formula & symmetry & case & theory & remark & result \\
\hline
Ir$_4$Cd$_4$AlB & C2/m, No. 12 & - & DFT-HSE06 & - & density of states within about 0.2 eV of the Fermi energy 0.286 states/eV per atom \\
BaPdGe$_2$ & R$\bar{3}$m, No. 166 & - & WC & - & density of states within about 0.2 eV of the Fermi energy 0.362 states/eV per atom; ⟨v$_F$⟩ 5.600 10⁵ m/s \\
TiPdGe & P$\bar{6}$2m, No. 189 & under biaxial strain of +3.6% in the (0001) plane & DFT (LDA) & - & density of states within about 0.2 eV of the Fermi energy 0.442 states/eV per atom; elastic strain energy 17.61 meV atom⁻¹; average in-plane stress (σ$_{xx}$ + σ$_{yy}$)/2 (tensile > 0) 4.841 GPa \\
Ta$_8$MnMo & P$\bar{1}$, No. 2 & P = 2.5 GPa & DFT-HSE06 & - & density of states within about 0.2 eV of the Fermi energy 0.704 states/eV per atom \\
Zr$_2$CO & R$\bar{3}$m, No. 166 & +1% strain along [0001], no Poisson relaxation & DFT-PBEsol & - & density of states within about 0.2 eV of the Fermi energy 0.299 states/eV per atom; ⟨v$_F$⟩ 6.686 10⁵ m/s; unscreened plasma energy averaged over polarisation directions 5.909 eV; ħω_p,ab 6.715 eV; intraband plasma energy for polarisation parallel to the c axis 3.818 eV; direction-averaged ρλ 11.65 10⁻¹⁶ Ω m² \\
YNiAl$_2$ & Cmcm, No. 63 & - & BEEF-vdW & doubtful: the average over energy may be far from the value at the Fermi level itself, and can even change the other way & density of states within about 0.2 eV of the Fermi energy 0.477 states/eV per atom \\
AgNi$_2$In & P6$_3$/mmc, No. 194 & - & r2SCAN+rVV10 & doubtful: the average over energy may be far from the value at the Fermi level itself, and can even change the other way & density of states within about 0.2 eV of the Fermi energy 0.613 states/eV per atom \\
CuPd3 & I4/mmm & - & OFR2 & - & density of states within about 0.2 eV of the Fermi energy 1.326 states/eV per atom; ⟨v$_F$⟩ 2.469 10⁵ m/s \\